Calculated properties

When Au4Cu3 in Immm is calculated with PBEsol (remark: without LO-TO splitting), the highest optical phonon frequency at Γ is 200 cm^-1.
When CaB2F8 in P-3m1, no. 164 (+0.8% (0001) biaxial strain) is calculated with r²SCAN0, the calculated energy band gap is 11.47 eV.
When As2S2Se in R-3m is calculated with HSE06+D3, the electron effective mass is 0.19 m_e.
When HfFeAuSi2 in I-4m2 is calculated with PBEsol, the calculated energy band gap is 0.00 eV.
We ran PBEsol on VFeCoGe in P4mm, no. 99 and found that its N(E) within ~0.2 eV of EF is 1.071 states/eV per atom, its mean Fermi velocity ⟨vF⟩ is 1.942 10⁵ m/s, its near-EF spin polarization is 23.83 %, its shear modulus (VRH average) is 54.46 GPa, its polycrystalline Young's modulus (Hill) is 151.0 GPa and its elastic modulus C11 is 255.2 GPa.
When SrTi2HfO6 in P-6m2, no. 187 is calculated with PBEsol, the net magnetic moment μ is 0.17 Bohr magnetons per atom.
We ran PET-OMat-S (machine-learned potential) on Cu4TeSeS6 in P1 and found that its shear modulus (VRH average) is 21.09 GPa, its polycrystalline Young's modulus (Hill) is 55.56 GPa, its ν_VRH is 0.317, its polycrystalline P-wave velocity is 4.170 km/s, its speed of sound (shear waves, polycrystal) is 2.157 km/s and its θD from the mean sound velocity is 265.1 K.
When MnSn2 (manganese distannide) in I4/mcm, no. 140 (+2.4% strain applied along the [001] axis) is calculated with PBEsol, the length of lattice vector a is 6.474 Å, the c-axis length is 5.446 Å, the density is 8.508 g/cm^3, the average nearest-neighbor distance ⟨dNN⟩ is 2.757 Å, the shortest Sn–X distance (X in the first shell) is 2.774 Å and the largest Sn–ligand distance in the first coordination shell is 3.463 Å. Measurements on unstrained MnSn2 (CuAl2 type, I4/mcm) find a = 6.66, c = 5.44 Å (X-ray diffraction).